compound	space group	case	method	remark	result
HfZrVN3	Imm2, No. 44	(0 1 0) surface plane, film 6.7 angstroms in thickness	DFT (r2SCAN)	-	work function 2.2 eV
Ti2AlC	R3m	(11-20) surface, 6.1 Å film	DFT (LDA)	doubtful: it includes the strain energy of another functional's geometry	surface energy 2.7 J/m2
TiW	Pmmn, No. 59	-	optB88-vdW	-	density of states within about 0.4 eV of the Fermi level 1.234 states/eV per atom
Pd8AuZn2	C2/m, No. 12	(0 0 1) surface plane, film 11.8 angstroms in thickness	HISS	-	density of states within about 0.2 eV of the Fermi level 0.391 states/eV per atom
Sc4Ga2O	I4/mmm, No. 139	(1 0 0) surface plane, film 10.4 angstroms in thickness	DFT (r2SCAN)	-	mean distance to the nearest neighbour 2.416 Å; distance between the film's outermost nuclei 8.647 Å; shortest distance between two atoms 2.102 Å
Co2HfSi2	I4/mmm, No. 139	Ir atom occupying a Hf lattice site (Ir_Hf), 1 out of 5	DFT (LDA)	doubtful: it includes the strain energy of another functional's geometry	substitution energy 3.5 eV
MnFe2PtNi4	Amm2, No. 38	-	DFT (PBEsol)	-	density of states within about 0.4 eV of the Fermi level 0.974 states/eV per atom; spin polarisation near the Fermi level -11.87 %; shear modulus (Hill average) 97.83 GPa; Young's modulus (Hill average) 253.9 GPa; highest zone-centre vibration of the computed cell 293.9 cm⁻¹; largest spin moment on one atom 3.067 μB
TiWCoPtSi4	Cm, No. 8	-	hybrid DFT (HSE06)	-	calculated band gap 0.0 eV